First-principles data

PbSnS₂ in Pmc2₁ by r2SCAN+rVV10 -> hole DOS effective mass 0.66 m_0, effective density of states in the valence band at room temperature 1.4e+19 per cm³, splitting of the top two valence bands 0.19 eV
MgICl in C2/m by r2SCAN+rVV10 -> hole DOS effective mass 3.1 m_0, effective density of states in the valence band at room temperature 1.4e+20 per cm³, splitting of the top two valence bands 0.33 eV
GaOF in Pmmn by r2SCAN+rVV10 -> hole DOS effective mass 4.4 m_0, effective density of states in the valence band at room temperature 2.3e+20 per cm³, splitting of the top two valence bands 0.84 eV
PS₂ in C2 by r2SCAN+rVV10 -> hole DOS effective mass 2.8 m_0, effective density of states in the valence band at room temperature 1.2e+20 per cm³, splitting of the top two valence bands 0.02 eV